Computed values

r2SCAN molecular dynamics run on clean Mo(110), one impact of a neutral 25 eV Cl atom, incident along the normal, aimed at a point 0.1 Å from the highest Mo atom, on a line that passes 0.10 Å from Mo at the top and 1.47 Å from Mo 2.1 Å below the top, slab at 0 K, depths below the host's highest atom, negative above it (remark: one trajectory, not a mean) finished: instantaneous slab kinetic energy (t = 38.1 fs) = 13.12 eV, instantaneous slab kinetic energy (t = 79.6 fs) = 7.18 eV, instantaneous slab kinetic energy (t = 376.3 fs) = 5.15 eV
HSE06 on r2SCAN geometries run on amorphous In-Ga-Zn oxide (In:Ga:Zn = 1:3:6), O atom (neighbours Zn at 2.00 Å (which has 4 O), Zn at 2.04 Å (5 O), In at 2.28 Å (5 O), Zn at 2.37 Å (4 O), In at 2.53 Å (5 O); 2.25 Å from the defect) at an O vacancy with one H 2.8 Å away (charge 0; as H on metal; the missing O was bonded to 2 In, 1 Ga and 1 Zn; the metals nearest to the vacant site are In at 1.2 Å, Zn at 1.9 Å, Ga at 2.5 Å, In at 3.2 Å and Zn at 3.4 Å) (remark: not checked against measurements; a learned potential made the glass; it may ionize in a larger cell; this form is never the stable one in HSE06) finished: ¹⁷O a_iso = -135 MHz, smallest-magnitude ¹⁷O A-tensor principal component = -121 MHz, principal ¹⁷O hyperfine coupling constant of intermediate magnitude = -121 MHz, largest-magnitude principal value of the ¹⁷O hyperfine tensor = -165 MHz
LDA run on rutile TiO2 codoped with 1 W_Ti and 2 N_O per 16 f.u., lowest arrangement found, stress-free, space group Fmm2, the ideal rutile cell's axes a ≤ b, single domain at 0 K and fixed strain (remark: the same calculation in r2SCAN+rVV10 missed its lab check; functionals disagree over twofold along one direction; the cell is polar, so this may be a frozen ferroelectric's response; undoped rutile TiO2 comes out much too soft) finished: average static permittivity ⟨εs⟩ = 254, total (electronic + ionic) dielectric constant along a = 236, static relative permittivity along the b axis = 236, static dielectric tensor component εcc = 290
HSE06 run on wurtzite gallium nitride, Mn–Zn defect pair (Mn_Ga–Zn_Ga), in its lowest form at each charge (remark: not checked against measurements) finished: change in defect formation energy at -1.5% volumetric strain under hydrostatic deformation, charge state 0 = 19 meV, change in defect formation energy at +1.5% volumetric strain under hydrostatic deformation, charge state 0 = -22 meV, E_form(ε_biax = -2%) − E_form(ε_biax = 0), (001) plane, q = 0 = 98 meV, E_form(ε_biax = +2%) − E_form(ε_biax = 0), (001) plane, q = 0 = -139 meV, formation energy at -1% strain under [100] uniaxial stress relative to the unstrained crystal, charge state 0, energetically most favourable orientation = -12 meV, formation energy at +1% strain under [100] uniaxial stress relative to the unstrained crystal, charge state 0, energetically most favourable orientation = -59 meV
ωB97M-V//r2SCAN+rVV10 run on ZnF2(101) surface, reaction Zn(hfac)* + F* → Zn vacancy + ZnF(hfac)(g) at a top Zn atom (originally bonded to 5 F), 1.32 nm² cell (remark: not checked against measurements) finished: energy required for desorption of the etch product = 3.71 eV
rev-vdW-DF2 run on (101) surface of α-cristobalite SiO2 with 4.9 Q³ silanols/nm², band of the bend of OH bonded to Si (mixed with the Si-O stretch of OH bonded to Si; the 2nd highest in wavenumber of 3 such; one mode per cell) at the reacting site before the step Zr-O-H* + HfCl4 → Zr-O-HfCl3* + HCl (earlier: ZrCl4 binds at O-H and loses Cl as HCl, then H2O replaces the grafted group's Cl with OH, releasing HCl (three times)), 1.6 nm² cell (remark: not checked against measurements) finished: IR band intensity per simulation cell (electric field along the surface normal) = 2.0 km/mol
r2SCAN on r2SCAN+rVV10 geometries run on OH-terminated m-HfO2(001) (7.6 bridging OH nm⁻²), Cl atom (bonded to Hf, and to Hf of the surface; accepting an H bond from O) of intact adsorbed HfCl4, coverage 0.95 per nm² (remark: partly dissociated, with a bond stretched by over 18%) finished: Bader charge on Cl in the ground state = -0.66 e, atoms-in-molecules (AIM) charge on Cl with the core vacancy present and its charge counted = 0.03 e, Bader electron gain ΔN of the adsorbate in response to core ionization (overestimates the transferred charge) = 0.20
r2SCAN run on argutite (germania), O-vacancy-assisted migration of O-site S, path: the lowest for long-range travel within one plane, charge +2 (remark: not checked against measurements) finished: activation energy for migration = 2.18 eV